Simulation summary

- AlTaY in P4/nmm, neutral missing Y atom, 24-atom cell, from the pure elements: PBEsol defect formation energy 3.43 eV
- Al2Si2O7 in P21/c, neutral Si antisite on the Al site, 44-atom cell, from the pure elements: HSE06 (remark: doubtful: it includes the strain energy of another functional's geometry) defect formation energy 4.67 eV
- ScIn2AlN4 in P3m1, neutral In interstitial, 32-atom cell, from the pure elements: PBEsol defect formation energy 6.18 eV
- CsNa2Bi in P-3m1, neutral Na vacancy (11-fold site), 32-atom cell, from the pure elements: r2SCAN defect formation energy 1.55 eV
- Ga4CuNi3Ca2 in P-4m2, neutral missing Ni atom (4-fold site), 30-atom cell, from the pure elements: r2SCAN defect formation energy 0.62 eV
- VNb4TaC3 in P1, neutral missing vanadium atom, 36-atom cell, from the pure elements: HSE06 (remark: doubtful: it includes the strain energy of another functional's geometry) defect formation energy 5.00 eV
- Al2SrP2 in P63/mmc, neutral Al antisite on the P site, 40-atom cell, from the pure elements: PBEsol defect formation energy 3.43 eV
- Cu2TiGe in P4/mmm, neutral missing Cu atom, 32-atom cell, from the pure elements: r2SCAN defect formation energy 0.94 eV